DFT results

Formula & Space group & System & Method & Remark & Distance from the Er atom to its nearest neighbour, O (charge +1) [Å] & Displacement of the Er atom from the lattice site (charge +1) [Å] & Distance from the Er atom to its nearest neighbour, O (charge 0) [Å] & Displacement of the Er atom from the lattice site (charge 0) [Å] \\
\hline
tetragonal BaTiO$_3$ & P4mm & Er$_\text{Ba}$ & HSE & the perfect host is probably unstable at 0 K & 2.27 & 0.57 & 2.25 & 0.58 \\